Simulation summary

| formula | space group | system | method | remark | result |
|---|---|---|---|---|---|
| MgO (magnesium oxide) | Fm-3m | in tension along [110], other stresses relaxed | r2SCAN | - | transverse strain perpendicular to the loading direction and to [001] at 15% tensile strain 0.7 % |
| BaTiO3 (barium titanate) | P4mm | tetragonal perovskite structure, in tension along [001], other stresses relaxed | r2SCAN | in r2SCAN the structure is unstable, or nearly so, even before it's strained; the structure may change to another form before the highest stress | transverse strain along [100] at 12.5% tensile strain -2.4 %; transverse strain along [100] at 15% tensile strain -2.8 %; transverse strain along [100] at 17.5% tensile strain -3.3 %; transverse strain along [100] at 20% tensile strain -3.7 %; transverse strain along [100] at 22.5% tensile strain -4.2 %; transverse strain along [100] at 25% tensile strain -4.6 % |
| CoSi2 (cobalt disilicide) | Fm-3m | fluorite-type structure, under a constant hydrostatic pressure of 8 GPa, in tension along [111], other stresses relaxed, stress and strain counted from the hydrostatic state | r2SCAN | the structure may change to another form before the highest stress | transverse strain perpendicular to the loading direction and to [1-10] at 10% tensile strain -3.1 %; transverse strain perpendicular to the loading direction and to [1-10] at 12.5% tensile strain -3.7 %; transverse strain perpendicular to the loading direction and to [1-10] at 15% tensile strain -4.2 %; transverse strain perpendicular to the loading direction and to [1-10] at 17.5% tensile strain -4.6 %; transverse strain perpendicular to the loading direction and to [1-10] at 20% tensile strain -5.0 %; transverse strain perpendicular to the loading direction and to [1-10] at 22.5% tensile strain -5.5 % |
| GaP (gallium phosphide) | F-43m | in tension along [100], other stresses relaxed | r2SCAN | - | transverse strain along [010] at 30% tensile strain -4.4 %; transverse strain along [010] at 32.5% tensile strain -4.8 %; transverse strain along [010] at 35% tensile strain -5.2 %; transverse strain along [010] at 37.5% tensile strain -5.9 % |
| AlN (aluminum nitride) | P6_3mc | ordered substitutional alloy with Mg occupying 1/8 of the Al sites, wurtzite structure, neutral Al7MgN8 cell of symmetry P3m1, in tension along [0001], other stresses relaxed | r2SCAN | - | transverse strain perpendicular to the loading direction and to [2-1-10] at 1% tensile strain -0.2 %; transverse strain perpendicular to the loading direction and to [2-1-10] at 2.5% tensile strain -0.5 %; transverse strain perpendicular to the loading direction and to [2-1-10] at 5% tensile strain -1.0 %; transverse strain perpendicular to the loading direction and to [2-1-10] at 7.5% tensile strain -1.3 %; transverse strain perpendicular to the loading direction and to [2-1-10] at 10% tensile strain -1.5 %; transverse strain perpendicular to the loading direction and to [2-1-10] at 12.5% tensile strain -1.7 % |
| Si (silicon) | Fd-3m | ordered substitutional alloy with Sn occupying 1/8 of the Si sites, neutral Si7Sn cell of symmetry P-43m, in tension along [111], other stresses relaxed | r2SCAN | - | transverse strain perpendicular to the loading direction and to [1-10] at 1% tensile strain -0.2 %; transverse strain perpendicular to the loading direction and to [1-10] at 2.5% tensile strain -0.4 %; transverse strain perpendicular to the loading direction and to [1-10] at 5% tensile strain -0.8 %; transverse strain perpendicular to the loading direction and to [1-10] at 7.5% tensile strain -1.1 %; transverse strain perpendicular to the loading direction and to [1-10] at 10% tensile strain -1.3 %; transverse strain perpendicular to the loading direction and to [1-10] at 12.5% tensile strain -1.5 % |
| Rh (rhodium) | Fm-3m | under a constant hydrostatic pressure of 8 GPa, in tension along [100], other stresses relaxed, stress and strain counted from the hydrostatic state | r2SCAN | run without spin, though a magnetic state lies lower at the highest stress; past the first instability in r2SCAN | transverse strain along [010] at 27.5% tensile strain -6.1 %; transverse strain along [010] at 30% tensile strain -6.4 %; transverse strain along [010] at 32.5% tensile strain -6.8 %; transverse strain along [010] at 35% tensile strain -7.1 %; transverse strain along [010] at 37.5% tensile strain -7.4 %; transverse strain along [010] at 40% tensile strain -7.6 % |
| Ta | Im-3m | in compression along [110], other stresses relaxed | r2SCAN | - | lateral strain ε_lat parallel to [001] at 0.8% axial shortening 0.4 %; lateral strain ε_lat parallel to [001] at 2% axial shortening 1.0 %; lateral strain ε_lat parallel to [001] at 4% axial shortening 2.1 %; lateral strain ε_lat parallel to [001] at 6% axial shortening 3.2 %; lateral strain ε_lat parallel to [001] at 8% axial shortening 4.5 %; lateral strain ε_lat parallel to [001] at 10% axial shortening 6.4 % |